Calculated properties

AgCuSnBi (P3m1, #156) / MACE-MPA-0 (machine-learned potential) / formation energy from the elements 0.05 eV atom⁻¹
Sc2InBN4 (P2/m, #10) / PET-MAD-S 1.6 (machine-learned potential) / formation energy from the elements -1.04 eV atom⁻¹
AlNbO4 (P-4m2) / PBE / formation energy from the elements -2.62 eV atom⁻¹
defect chalcopyrite cadmium thiogallate / PET-OMat-S (machine-learned potential) / formation energy from the elements -0.69 eV atom⁻¹
Mn4HgO8 (C2/m, #12) / PBE / formation energy from the elements -1.53 eV atom⁻¹
SnSi3C2Ge2 (P3m1, #156) / PBEsol (remark: doubtful: it includes the strain energy of another functional's geometry) / formation energy from the elements 0.20 eV atom⁻¹
PbAl2HfO6 (Imm2, #44) / SCAN (remark: doubtful: it includes the strain energy of another functional's geometry) / formation energy from the elements -2.91 eV atom⁻¹
Mn4HgPb (P-6m2) / LDA (remark: not the ground state; doubtful: it includes the strain energy of another functional's geometry) / formation energy from the elements 0.62 eV atom⁻¹
Zr2V (P-6m2, #187) / revPBE (remark: doubtful: it includes the strain energy of another functional's geometry) / formation energy from the elements 0.27 eV atom⁻¹
MoGeHf (I4mm, #107) / optB86b-vdW / formation energy from the elements -0.31 eV atom⁻¹
L12 YIn3 / PBEsol / formation energy from the elements -0.51 eV atom⁻¹
chalcopyrite cadmium tin phosphide (I-42d, #122) / optB86b-vdW (remark: doubtful: it includes the strain energy of another functional's geometry) / formation energy from the elements -0.08 eV atom⁻¹ [lab value: formation enthalpy -89.8 kJ/mol]
Al4Te2SeS (P3m1) / r2SCAN+D3(BJ) (remark: doubtful: it includes the strain energy of another functional's geometry) / formation energy from the elements -0.62 eV atom⁻¹
NbTaSeTe3 (P3m1, #156) / vdW-DF2 / formation energy from the elements -0.35 eV atom⁻¹
AlGaN2 (P3m1, #156) / SevenNet-l3i5 (machine-learned potential) / formation energy from the elements -0.98 eV atom⁻¹
Li2NbSbO6 (R3, #146), R3 order with 77% unlike pairs / LDA / formation energy from the elements -2.46 eV atom⁻¹
V2NbN3 (P-3m1, #164) / PBEsol / formation energy from the elements -1.17 eV atom⁻¹
Pb3MgNb2O9 (P-3m1) / PBE / formation energy from the elements -2.07 eV atom⁻¹
ScGe2SbS5 (P3m1, #156) / LDA / formation energy from the elements -0.81 eV atom⁻¹
Mo2CoPtSi2 (R-3m, #166) / LDA / formation energy from the elements 0.13 eV atom⁻¹
HfTi3N4 (Pm-3m, #221) / PBE (remark: doubtful: it includes the strain energy of another functional's geometry) / formation energy from the elements -1.65 eV atom⁻¹
rubidium tribromide (I4/mmm, #139) / PET-MAD-S 1.6 (machine-learned potential) / formation energy from the elements -0.87 eV atom⁻¹ [lab value: RbBr3 (Pnma): formation enthalpy -100 kcal/mol (298 K)]
CsLiPb2Br6 (P4/mmm, #123) / PBE+D3 (remark: doubtful: it includes the strain energy of another functional's geometry) / formation energy from the elements -1.31 eV atom⁻¹
SnAs2S2Te2 (I-4m2) / PBEsol (remark: doubtful: it includes the strain energy of another functional's geometry) / formation energy from the elements 0.09 eV atom⁻¹
silver indium sulfide (Aem2, #39) / r2SCAN / formation energy from the elements -0.54 eV atom⁻¹
orthorhombic GeS (Pnma) / rev-vdW-DF2 / formation energy from the elements -0.39 eV atom⁻¹ [lab value: formation enthalpy -69 kJ/mol (orthorhombic)]
CSi13 (R3, #146) / r2SCAN / formation energy from the elements 0.05 eV atom⁻¹
Mg4Bi2O9 (P-3c1) / PBE / formation energy from the elements -1.83 eV atom⁻¹
WMoRu3Co3 (Pm, #6) / PBE / formation energy from the elements -0.06 eV atom⁻¹
CsCuTiN2 (P-4m2) / PET-MAD-S 1.6 (machine-learned potential) / formation energy from the elements -0.67 eV atom⁻¹
MgCdZn2O4 (Imm2, #44) / MACE-MPA-0 (machine-learned potential) (remark: doubtful: it relaxed to a cell whose proportions differ from the given one's by over 8%) / formation energy from the elements -1.66 eV atom⁻¹
Zn2Ge3Sn3O8 (P4mm, #99) / r2SCAN+rVV10 (remark: doubtful: it includes the strain energy of another functional's geometry) / formation energy from the elements -1.24 eV atom⁻¹